DFT results

O₆RuSr₂Ti [I4/m], -3% biaxial strain in (110), no Poisson relaxation by PBEsol → density of states within about 0.2 eV of the Fermi level 0.534 states/eV per atom
CNTiV [R3m], uniaxial strain ε = +1% along [11̄00] by PBEsol → density of states within about 0.2 eV of the Fermi level 0.417 states/eV per atom, mean Fermi velocity 4.358 10⁵ m/s, energy relative to the unstrained cell 1.435 meV/atom, uniaxial stress, positive in tension 4.950 GPa
Si₄TaTi₂V [Pmm2] by LAK → density of states within about 0.2 eV of the Fermi level 0.490 states/eV per atom
Pb₂Pd [I4/mcm], at a pressure of 1.5 GPa by r2SCAN → density of states within about 0.2 eV of the Fermi level 0.469 states/eV per atom
Co₂NiSi₆ [I4/mmm], ε_biax = -2% in the (001) plane by PBEsol → density of states within about 0.2 eV of the Fermi level 0.232 states/eV per atom, energy relative to the unstrained cell 7.436 meV/atom, mean in-plane stress, positive in tension -4.636 GPa
In₄Ni [I4/mmm] by PBEsol → density of states within about 0.2 eV of the Fermi level 0.484 states/eV per atom
L12 AuCu₃ by AM05 → density of states within about 0.2 eV of the Fermi level 0.256 states/eV per atom, mean Fermi velocity 8.601 10⁵ m/s
FeNi₃ [P6̄m2] by SCAN → density of states within about 0.2 eV of the Fermi level 0.786 states/eV per atom, mean Fermi velocity 3.928 10⁵ m/s, spin polarisation near the Fermi level -64.79 %, largest spin moment on one atom 2.852 μB [observed: FeNi3 (Cu3Au type (L1_2), Pm-3m): ordered moment 2.97 μB (for Fe, 298 K, neutron diffraction and magnetization)]